Calculated properties

Co(0001) in contact with β-NaFeO2-structured MgSiN2(100) | r2SCAN+rVV10 | interface spacing: 1.86 Å
single-layer HfS2/Mo(111) | r2SCAN+rVV10 | Wad (unrelaxed): 2.204 J/m2 | interface distance d: 1.642 Å | contact work function: 4.003 eV | ΔE_vac on adding the sheet: 1.022 eV
hexagonal TaB2(10-12) deposited on rhombohedral InGaZnO4(11-20) | r2SCAN+rVV10 | smallest cross-interface atomic separation: 1.92 Å | interface dipole: -0.31 eV
AuGa2 on a GaAs(001) substrate | r2SCAN | specific interfacial energy: 0.69 J/m2
C substituting for N at the Pd(001)/GaN(0001) interface, 0.71 × 10¹⁴ atoms per square centimeter | r2SCAN (remark: the reference site may not be converged; an idealized interface; this method failed its lab check on Si and Ge) | energy of segregation to the interface from within GaN: -0.88 eV
MoSi2-type TaNi2(110) deposited on bcc Nb(110) | r2SCAN+rVV10 | work of separation W_sep: 4.54 J/m2 | smallest cross-interface atomic separation: 2.62 Å | junction contact potential: 0.15 eV
Rh(111) in contact with molybdenum disilicide-structured MoSi2(110) | r2SCAN+rVV10 | interface spacing: 2.00 Å
tetragonal CuAlSe2(110)/cubic Ge(110) heterostructure | HSE06 (remark: not checked against measurements) | Ev(CuAlSe2) - Ev(Ge): -1.22 eV | Ec(CuAlSe2) - Ec(Ge): 0.37 eV